Task: estimate the transition-state theory on RPBE//r²SCAN+rVV10 result for the etch step *Al + *OH + HBr(g) → *Al-Br + H2O(g) (HBr turning OH into H2O; once the site has reacted with 1 HBr) on pristine α-Al2O3(0001) (lateral cell size: 1.37 nm²) (remark: not checked against measurements; the barrier may be largely the molecule's release from another site; the products lie above the transition state).
Answer: log10 of the rate of crossing the barrier in s⁻¹ (from the gas at 1 Torr, per free site, 600 °C) 1.6, log10 of the rate constant of crossing the barrier in s⁻¹ (from the adsorbed state, 25 °C) 3.3, log10 of the rate constant of crossing the barrier in s⁻¹ (from the adsorbed state, 250 °C) 7.3 and log10 of the rate constant of crossing the barrier in s⁻¹ (from the adsorbed state, 600 °C) 9.4

Task: estimate the r²SCAN+rVV10 result for the etch step (*N)3Si(NH2) + HF(g) + NH3(g) → (*N)3SiF + NH3(g) + NH3(g) (HF replacing NH2, with NH3 as the proton's relay) on amorphous Si3N4 with NH2 and NH surface densities of 4.3 and 4.3 nm⁻² (initial d(Si-N) = 1.72, 1.75, 1.77, 1.77 Å at the reacting Si, 1.72 Å bond broken, cell area 1.16 nm²) (remark: its edge-sharing tetrahedra may be unusually reactive; one patch of a glass that a learned potential made; one site of one small amorphous model; the surface is metastable, as it has a lower form).
Answer: highest occupied level of the slab (after the step, with any gaseous product gone, relative to vacuum) -4.72 eV, lowest unoccupied level of the slab (after the step, with any gaseous product gone, relative to vacuum) -0.86 eV and change in the cell's outward dipole (after the step, with any gaseous product gone, from the surface before the step) -0.14 e Å